crystal & space group & theory & plasma energy [eV] & rms electron group velocity at E$_{F}$ [×10⁵ m/s] & ρλ [×10⁻¹⁶ Ω m²] & ω$_{p}$,min [eV] & plasma frequency along the direction where it is highest [eV] & figure of merit ρλ along the optimal transport axis [×10⁻¹⁶ Ω m²] \\
\hline
ZnMn$_{3}$N$_{2}$ & P6$_{3}$/mmc, no. 194 & r2SCAN & 2.59 & 3.07 & 24.6 & 2.13 & 2.79 & 21.8 \\
Ba$_{2}$Sr$_{2}$Au & P4/mmm, no. 123 & r2SCAN & 2.31 & 3.50 & 34.7 & 2.21 & 2.49 & 27.6 \\
Pt$_{2}$AuZn & R-3m, no. 166 & r2SCAN & 7.12 & 8.30 & 8.48 & 6.07 & 7.59 & 7.07 \\
La$_{8}$Ru$_{3}$Ir & Cm, no. 8 & r2SCAN & 1.61 & 2.21 & 45.4 & 1.35 & 1.83 & 38.4 \\